the reaction Al(iPr-amd)I* → Al(iPr-amd)* + I* on Al/Co-terminated CoAl(110), iPr-amd: N,N'-diisopropylacetamidinate; RPBE//rev-vdW-DF2 (remark: a bond is so stretched that an adsorbate may be little more than its pieces); activation barrier relative to the adsorbed reactant 0.49 eV